First-principles data

Boltzmann equation in r2SCAN+rVV10 gives monoclinic In₇As₅S₃ (space group No. 8) a relative coherence contribution to the lattice thermal conductivity at 300 K (BTE, r2SCAN) of 2.63 %, a κL,max/κL,min at 300 K (r2SCAN, BTE) of 2.89, a lattice thermal conductivity along the least conductive direction at 300 K (BTE, r2SCAN) of 1.89 W m⁻¹ K⁻¹, an average phonon linewidth-to-frequency ratio at 300 K from the Boltzmann transport equation with r2SCAN of 1.81 %, a Tr(κL)/3 at 300 K from DFT (r2SCAN) and the Boltzmann transport equation of 4.10 W m⁻¹ K⁻¹ and an average κ_lat (r2SCAN+vdW, 300 K, grain size 50 nm) of 1.6 W m⁻¹ K⁻¹.
DFT-r2SCAN gives monoclinic Sn₄AlGaK₂ (space group No. 9) a mass per unit volume of 4.60 g cm⁻³, an energy relative to competing phases of 11 meV atom⁻¹ and a cohesive energy per atom of 2.86 eV/atom.